Simulation summary

Y₃Cu₄Zn₂ [Amm2, orthorhombic] by r2SCAN → formation energy from the elements -0.29 eV atom⁻¹
Pd₂InAl [P2₁, monoclinic] by r2SCAN → formation energy from the elements -0.69 eV atom⁻¹
PbGe(PO₄)₂ [C2/m, monoclinic] by r2SCAN → formation energy from the elements -2.14 eV atom⁻¹
SrOsO₅ [Cc, monoclinic] by r2SCAN → formation energy from the elements -1.67 eV atom⁻¹
Ac₂H₄Se [R3̄m, rhombohedral] by r2SCAN → formation energy from the elements -1.16 eV atom⁻¹
PaTi2O6 [P-31m] by r2SCAN → formation energy from the elements -3.50 eV atom⁻¹
DyZn₃ [Pnma, orthorhombic] by r2SCAN → formation energy from the elements -0.41 eV atom⁻¹
CuNbO₃Cl [P1̄, triclinic] by r²SCAN+U → formation energy from the elements -2.02 eV atom⁻¹